r2SCAN on r2SCAN+rVV10 geometries run on dried non-crystalline SiO2 with strained, surface-exposed Si and free OH at an areal density of 1.4 nm⁻², surface Si atom (bonded to 3 O, and to O of the adsorbate; 1.2 Å below the adsorbate-free surface's top heavy atom) beside reacted iPrOH (split into C3H7O (on Si) and H (on O)), surface coverage 0.69 nm⁻² (remark: one small patch, and a learned potential made the glass; the surface is metastable, as it has a lower form; other products may be lower) finished: Bader charge of Si (ground state) = 3.21 e, Bader charge of Si (with the core hole, counting its charge) = 3.43 e
r2SCAN on r2SCAN+rVV10 geometries run on Si(100)-(2×1), with one Cl on each dimer atom, surface Si atom (bonded to 3 Si, and to I of the adsorbate; 1.9 Å below the adsorbate-free surface's top heavy atom) beside reacted SiH2I2 (split into ClH2ISi (with Cl from the slab, with no bond to the surface) and I (on Si)), coverage 0.85 per nm² (remark: other products may be lower) finished: Bader charge of Si (ground state) = 0.43 e, Bader charge of Si (with the core hole, counting its charge) = -0.94 e
r2SCAN on r2SCAN+rVV10 geometries run on bare NiSi(010), in the setting Pnma, whose b is the shortest axis, surface Si atom (bonded to 4 Ni and Si, and to C of the adsorbate; 0.2 Å above the adsorbate-free surface's top heavy atom; one of 2 alike) beside intact adsorbed NiCp2, coverage 0.89 per nm² (remark: the thin slab distorts; the surface is metastable, as it has a lower form; partly dissociated, with a bond stretched by over 18%) finished: Bader charge of Si (ground state) = 0.84 e, Bader charge of Si (with the core hole, counting its charge) = -0.12 e
r2SCAN on r2SCAN+rVV10 geometries run on adsorbate-free β-Si3N4(0001), surface Si atom (bonded to 3 N, and to Cl of the adsorbate; 0.3 Å below the adsorbate-free surface's top heavy atom; one of 3 alike) beside reacted AlCl3 (split into Al (on N) and 3 × Cl (on Si)), surface coverage 0.67 nm⁻² (remark: the surface is metastable, as it has a lower form; other products may be lower) finished: Bader charge of Si (ground state) = 3.02 e, Bader charge of Si (with the core hole, counting its charge) = 2.81 e